Calculated properties

| formula | case | method | remark | E_seg,min (from a substitutional site in bulk RhAl, negative if bound) [eV] |
|---|---|---|---|---|
| P substituting for Rh at the Σ3 (111)[1-10] symmetric tilt grain boundary in RhAl with the CsCl structure | Γ = 1/0.61 atoms/nm² | RPBE | not checked against measurements; the solute relaxes over 1 Å off that site | -1.89 |